| Formula | Space group | System | Functional | Remark | Result |
|---|---|---|---|---|---|
| orthorhombic In4Ba5Te4S7 | Imm2, No. 44 | hole carriers | HSE06+SOC | - | absolute Seebeck coefficient S(T = 300 K) at doping level N = 1e+18 cm⁻³ 464 μV/K; absolute Seebeck coefficient S(T = 300 K) at doping level N = 1e+19 cm⁻³ 266 μV/K; absolute Seebeck coefficient S(T = 300 K) at doping level N = 1e+20 cm⁻³ 84 μV/K; absolute Seebeck coefficient S(T = 300 K) at doping level N = 1e+21 cm⁻³ 22 μV/K |
| cubic Au4AgLa | F-43m, No. 216 | 197Au Mössbauer spectrum | r2SCAN | - | quadrupole splitting (QS) at the Au site -2.37 mm/s; Au-site V_zz -22.3 ×10²¹ V/m²; electric field gradient asymmetry η at the gold nucleus 0.00 |
| orthorhombic IrHoGe | Pnma, No. 62 | 193Ir Mössbauer spectrum | r2SCAN | - | quadrupole splitting (QS) at the Ir site 2.44 mm/s; Ir-site V_zz 14.0 ×10²¹ V/m²; electric field gradient asymmetry η at the iridium nucleus 0.92 |
| monoclinic hafnium oxide | P21/c, No. 14 | Ba dopant on a Hf site complexed with a C dopant on an O site | HSE06 | Ba_Hf–C_O(-2) is lower with its parts further apart | E_bind ((Ba_Hf–C_O) (q = -2) from Ba_Hf (q = -2) + C_O (q = 0), positive if bound) 1.51 eV |